| compound | symmetry | case | functional | remark | result |
|---|---|---|---|---|---|
| Ti4Pd5Zn | P4/mmm | Li_Pd center (site 3 of 3), 1 out of 20 | PET-OMat-S (machine-learned potential) | - | substitution energy 1.1 eV |
| CaLaS2 | P4/mmm | (110)-oriented surface, t_film = 11.5 Å | r²SCAN | - | density of states within about 0.2 eV of the Fermi level 0.352 states/eV per atom |
| PtSnNb2S8 | - | neutral S vacancy (site 1 of 8) in a sheet, 36-atom cell | r²SCAN | - | density of states within about 0.4 eV of the Fermi level 0.307 states/eV per atom |
| PtNi2Cu5 | I4/mmm | (100) surface, 5.4 Å film | r²SCAN | - | density of states within about 0.2 eV of the Fermi level 0.677 states/eV per atom; spin polarisation near the Fermi level -56.25 %; largest spin moment on one atom 0.608 μB |
| MgZn4Se4Te | Cm | - | HISS | - | computed smallest direct gap 2.559 eV |
| CaV3Sb4 | Fmmm | Nb_V center (site 1 of 2), 1 out of 12 | r²SCAN | - | density of states within about 0.4 eV of the Fermi level 0.743 states/eV per atom |
| TaW2Mo | P4mm | (110)-oriented surface, t_film = 6.7 Å | SG4 | - | density of states within about 0.2 eV of the Fermi level 1.010 states/eV per atom |
| PtNi4CuAl4 | Amm2 | (010) surface, 5.7 Å film | PBEsol | - | surface energy 2.0 J/m² |
| AgCu2Al | Pmmn | (100)-oriented surface, t_film = 8.6 Å | PBEsol+D3(BJ) | doubtful: it includes the strain energy of another functional's geometry | surface energy 2.1 J/m² |
| CdMgZn4Te6 | Cm | - | r²SCAN | - | mean electron mass 0.13 electron masses |
| BaSr2O | Fd-3m | K_Sr center, 1 out of 16 | r²SCAN | doubtful: the moment doesn't fit the electron count, so bands are partly filled on this k-mesh | net spin moment of the cell 4.551 μB; largest spin moment on one atom 0.210 μB |
| D019 Ti3In | - | Bi_Ti center, 1 out of 18 | PBEsol | - | substitution energy 0.7 eV |